We ran GGA-PBEsol on the band of the C-C stretch of CH3 bonded to C (mixed with the N-C stretch of CH2 bonded to C and N; the lower in wavenumber of 2 such; one mode per cell) at the reacting site before the step (O)2Hf(NEtMe)2* + H2O → (O)2Hf(NEtMe)(OH)* + HNEtMe (earlier: Hf(NEtMe)4 binds at O-H and loses NEtMe as HNEtMe, then the grafted group loses NEtMe as HNEtMe to another O-H) on a-SiO2 surface at a coverage of 4.1 OH/nm² (simulation cell of 1.5 nm²) (remark: one small patch, and a learned potential made the glass) and found that its mean internuclear distance r of the bonds taking part in the stretch is 1.522 Å.
When the band of the symmetric Ru-C stretch of CH bonded to two C and Ru (mixed with the skeletal bend at Ru bonded to five C and N; one mode per cell) at the reacting site after the step N-H* + Ru(EtCp)(dmpd) → N-Ru(EtCp)* + Hdmpd (dmpd = 2,4-dimethylpentadienyl) on β-Si3N4(0001) with 6.0 NH2 and 6.0 NH per nm² (1.5 nm² cell) is calculated with r2SCAN+rVV10 (remark: the product may have lower forms), the mean internuclear distance r of the bonds taking part in the stretch is 2.150 Å and the Cartesian IFC between the bonded atoms in the bond direction is 7.4 eV/Å².